Calculated properties

DFT (r2SCAN) run on InGaZnO4 in a low-density amorphous state at 4.75 g/cm³, Ga atom (bonded to 5 O; 3.07 Å from the defect) at an O vacancy holding one H (charge +1; as H on metal; the missing O was bonded to 2 In and 1 Zn; nearest metals In at 1.7 Å, In at 2.4 Å, Ga at 3.1 Å, Zn at 3.3 Å and In at 3.6 Å) (remark: not checked against measurements; a learned potential made the glass; without the cell's charged background, about 0.2 eV higher per unit of positive charge; with the core hole its sign may differ) finished: initial-state Ga 1s binding energy relative to the average for gallium in the defect-free film = 0.20 eV, Ga 1s binding energy shift in the initial-state approximation, relative to the same atom without the defect = 0.06 eV